| Compound | Symmetry | System | Theory | Remark | Formation enthalpy [eV per atom] |
|---|---|---|---|---|---|
| ordered PtGe0.5Si0.5 | No. 51 | - | PET-OMAD-S (machine-learned potential) | - | -0.52 |
| AuSn2Sb2 | No. 41 | - | PBE+D3(BJ) | doubtful: it includes the strain energy of another functional's geometry | -0.03 |
| ordered W0.25Mo0.75TeS0.25Se0.75 | No. 6 | - | LAK | doubtful: it includes the strain energy of another functional's geometry | -0.41 |
| ordered Mg0.125Cd0.375Zn0.5O | No. 8 | - | MACE-MPA-0 (machine-learned potential) | - | -1.54 |
| Ga2AsSb | Pmc21 | - | DFT (PBE) | - | -0.22 |
| Li3AgPd2H4 | Amm2 | - | PET-MAD-S 1.6 (machine-learned potential) | - | -0.32 |
| Hg4ZnCdTe6 | No. 5 | - | WC | doubtful: it includes the strain energy of another functional's geometry | -0.15 |
| Y2Sc2In3N7 | No. 44 | - | DFT (PBE) | doubtful: it includes the strain energy of another functional's geometry | -0.86 |
| ordered KAg2Cl2I0.5Br0.5 | No. 6 | - | PET-OMat-S+D3(BJ) (machine-learned potential) | - | -1.05 |
| ordered Sn1.5Ge2Si0.5C | No. 8 | - | DFT (PBEsol) | doubtful: it includes the strain energy of another functional's geometry | 0.46 |
| HfTa3Nb2N6 | Cm | - | DFT (PBE) | - | -1.06 |
| TiSn2S6 | No. 12 | - | PBE+D3(BJ) | - | -0.76 |
| SrCu2Sb2 | No. 129 | - | PET-OMAD-S (machine-learned potential) | - | -0.45 |
| Cd3Te2Se | No. 8 | - | PBE+D3 | doubtful: it includes the strain energy of another functional's geometry | -0.46 |
| V3BiSb | R-3m | - | DFT-LDA | - | 0.03 |
| CaH4CdO4 | No. 10 | - | DFT-LDA | doubtful: it includes the strain energy of another functional's geometry | -1.70 |
| InGa2Bi3 | No. 156 | - | DFT (PBE) | - | 0.02 |
| Zn2C | P42/mnm | - | optB86b-vdW | doubtful: it includes the strain energy of another functional's geometry | 0.61 |
| Ag3Pt | No. 221 | - | revPBE | - | 0.01 |
| ordered Sn0.25Si0.75 | No. 51 | - | DFT (r2SCAN) | doubtful: it includes the strain energy of another functional's geometry | 0.11 |
| ScCd3 | P63/mmc | - | r2SCAN+rVV10 | doubtful: it includes the strain energy of another functional's geometry | -0.26 |
| ordered BiOCl0.5Br0.5 | No. 11 | 2D form, 1 ML | PBE+D3(BJ) | - | -1.30 |
| BaMgSi | No. 129 | - | DFT (PBEsol) | - | -0.44 |
| PdAs2 | C2/c | - | DFT-LDA | - | -0.29 |
| ordered Hf0.5Zr0.375Ti0.125S2 | No. 164 | - | DFT-LDA | doubtful: it includes the strain energy of another functional's geometry | -1.65 |
| Pb6S3SeTe2 | No. 12 | - | DFT (r2SCAN) | doubtful: it includes the strain energy of another functional's geometry | -0.61 |
| Ti2Zn3Rh3 | Fmmm | - | DFT (PBE) | doubtful: it includes the strain energy of another functional's geometry | -0.50 |
| HfGe3O8 | No. 12 | - | SCAN | doubtful: it includes the strain energy of another functional's geometry | -2.30 |
| W2MoCrN4 | Cm | - | DFT (PBE) | doubtful: it includes the strain energy of another functional's geometry | -0.48 |
| ordered Ge0.5Sn0.5Si2N4 | No. 6 | - | DFT (r2SCAN) | doubtful: it includes the strain energy of another functional's geometry | -0.76 |
| BaHgO2 | No. 166 | - | SevenNet-l3i5 (machine-learned potential) | - | -1.63 |
| Ni3Fe4Pd2Co3 | No. 150 | - | PET-OMat-S (machine-learned potential) | - | 0.03 |